First-principles data

Cu$_2$FeGeSe$_4$ [Pmn2$_1$] by HSE → calculated least direct gap 1.33 eV
barium gallate [P6$_3$] by HSE → calculated least direct gap 4.84 eV
SrAl$_2$SiO$_3$N$_2$ [P2$_1$2$_1$2$_1$] by HSE → calculated least direct gap 5.26 eV, calculated band gap with spin-orbit coupling 5.26 eV, density 3.62 g/cm³, energy above competing phases 6 meV/atom [lab value: density 3.701 g/cm³ (orthorhombic, calculated from lattice parameters)]
Sr4Nb2O9 [P-3c1] by HSE → calculated least direct gap 5.44 eV
Al4SnS8 [R3m] by HSEsol → calculated least direct gap 1.41 eV, calculated band gap with spin-orbit coupling 1.37 eV, density 3.25 g/cm³, energy above competing phases 24 meV/atom
cubic hafnium(IV) oxide by HSE → calculated least direct gap 5.43 eV [lab value: HfO2 (phase not stated): smallest direct gap 5.9 eV]
As$_4$Te$_3$S$_3$ [Pmc2$_1$] by HSE06+D3 → calculated least direct gap 0.43 eV, calculated band gap with spin-orbit coupling 0.28 eV, density 5.55 g/cm³, energy above competing phases 87 meV/atom
Rb2MgSiTe4 [I-42m] by HSE → calculated least direct gap 2.24 eV
digold sulfide [Pn$\bar{3}$m] by rev-vdW-DF2 → calculated least direct gap 2.08 eV
lead zirconium oxide PbZr$_2$O$_6$ [P$\bar{3}$1m] by B3LYP → calculated least direct gap 3.31 eV, calculated band gap with spin-orbit coupling 2.98 eV, density 6.73 g/cm³, energy above competing phases 150 meV/atom
Zn2TaN3 [Cmc21] by HSE → calculated least direct gap 3.67 eV, density 7.71 g/cm³, energy above competing phases -66 meV/atom
BaSi2-type strontium digermanide by HSE → calculated least direct gap 0.99 eV